DFT results

compound  symmetry  system  functional  theoretical energy band gap [eV]
La2ScAlO6  I4/m  +1.5% (100) biaxial strain  DFT-PBEsol  3.35